Simulation summary

| Compound | Functional | Remark | Thermochemical threshold energy at 0 K [eV] |
|---|---|---|---|
| CF3⁻ + AlCl2 fragmentation channel in DEA to gaseous Al(CF3)Cl2 | B2GP-PLYP-D3(BJ)//ωB97X-D3(BJ) | not checked against measurements | 1.53 |
| dissociative ionization of gaseous Pt(OAc) by electron impact yielding Pt⁺ + OAc + 2 e⁻ | r2SCAN-D4//ωB97X-D3(BJ) | not checked against measurements; includes a large, rough spin-orbit shift | 12.10 |
| gas-phase dissociative ionization e⁻ + WCp(CO)(NO) → W(CO)(NO)⁺ + Cp + 2 e⁻ | B2GP-PLYP-D3(BJ)//ωB97X-D3(BJ) | not checked against measurements; the double hybrid and the other functionals disagree; a ground state's spin is unsure | 13.44 |
| gas-phase ion-pair process e⁻ + Al(O2CH)2 → Al(O2CH)⁺ + O2CH⁻ + e⁻ | CCSD(T)//ωB97X-D3(BJ) | not checked against measurements | 8.71 |